Computed values

Task: estimate the r2SCAN+D3(BJ)-ATM result for rhombohedral Al4C3.
Answer: formation energy -0.27 eV per atom
In experiments on it, the formation enthalpy is -209 kJ/mol (298 K).

Task: estimate the r2SCAN+rVV10 result for Pt2Ag3 (R-3m, rhombohedral).
Answer: formation energy -0.07 eV per atom

Q: What does rSCAN give for ordered Ge0.75Si0.25C (P-6m2, hexagonal) (remark: doubtful: it includes the strain energy of another functional's geometry)?
A: The formation energy is 0.67 eV per atom.

Task: estimate the HSE06 result for TiSi4C5 (Cm, monoclinic).
Answer: formation energy 0.57 eV per atom

Task: estimate the LDA result for Cd2Zn2SeS3 (C2).
Answer: formation energy -0.75 eV per atom

Q: What does BEEF-vdW give for Zn4Hf4Bi3Sb (I4mm, tetragonal) (remark: doubtful: it includes the strain energy of another functional's geometry)?
A: The formation energy is -0.18 eV per atom.

Q: What does SevenNet-l3i5 (machine-learned potential) give for BaZnOS (P63mc, hexagonal)?
A: The formation energy is -1.75 eV per atom.

Q: What does MACE-MPA-0 (machine-learned potential) give for ordered BeSe0.75S0.25 (Amm2, orthorhombic)?
A: The formation energy is -0.81 eV per atom.

Task: estimate the HSE06 result for Na2AgAuS2 (P-6m2, hexagonal).
Answer: formation energy -0.62 eV per atom

Q: What does r2SCAN-L give for BaAuIn3 (I4mm, tetragonal)?
A: The formation energy is -0.55 eV per atom.

Q: What does TM give for Re3Si (Pm-3n)?
A: The formation energy is 0.16 eV per atom.
In the lab, Re3Si (phase not stated) shows a formation enthalpy of -12.6 kcal/mol, or -0.137 eV/atom (298 K).

Task: estimate the rev-vdW-DF2 result for Ti2Ni3 (C2/m, monoclinic) (remark: doubtful: it includes the strain energy of another functional's geometry).
Answer: formation energy -0.39 eV per atom

Q: What does PBEsol give for TiAlCo4 (F-43m, cubic)?
A: The formation energy is -0.33 eV per atom.

Q: What does TPSS give for HfTi2C2N (P3m1, trigonal) (remark: doubtful: it includes the strain energy of another functional's geometry)?
A: The formation energy is -1.31 eV per atom.

Task: estimate the HSE06 result for LiCd2InTe3Se (Cm, monoclinic).
Answer: formation energy -0.73 eV per atom

Q: What does optB88-vdW give for VCuAs (P4/nmm, tetragonal) (remark: doubtful: it includes the strain energy of another functional's geometry)?
A: The formation energy is -0.22 eV per atom.

Q: What does PBEsol give for BaSiF6 (Fm-3m)?
A: The formation energy is -3.53 eV per atom.
When BaSiF6 (R-3m) is measured, the formation enthalpy is -2894 kJ/mol, or -3.749 eV/atom (298 K).

Q: What does r2SCAN give for Ag6Si (C2/m)?
A: The formation energy is 0.11 eV per atom.

Task: estimate the PBEsol result for AgIn (P4/nmm, tetragonal).
Answer: formation energy 0.02 eV per atom

Q: What does HSE06+D3(BJ) give for Hf2SnSe4Te2 (C2/m, monoclinic)?
A: The formation energy is -0.94 eV per atom.

Q: What does HSE06 give for PtCuS2 (Pmna, orthorhombic) (remark: doubtful: it includes the strain energy of another functional's geometry)?
A: The formation energy is -0.39 eV per atom.

Q: What does PBEsol+D3 give for CaInP (P3m1) (remark: doubtful: it includes the strain energy of another functional's geometry)?
A: The formation energy is -0.71 eV per atom.

Task: estimate the HSE06 result for NbO (P-6m2).
Answer: formation energy -1.49 eV per atom
In the lab, NbO (Pm-3m) shows a formation enthalpy of -405.8 kJ/mol, or -2.103 eV/atom (298 K).

Q: What does HSE06 give for ordered Mg0.75Zn0.25Se0.5Te0.5 (R3m, rhombohedral)?
A: The formation energy is -1.10 eV per atom.